We ran B3LYP-D4/C-PCM with no outer waters on the aqueous species In(C5H8NO2)(H2O)4²⁺ (octahedral, singlet, ligand bound by 1 amine N and 1 carboxyl O; ligand, in any protonation state: L-prolinate) and found that its r(In–O_carboxyl) is 2.132 angstrom, its In–N_amine bond distance is 2.229 angstrom, its r_min(In–O_water) is 2.211 angstrom and its In–H2O bond length (max) is 2.243 angstrom.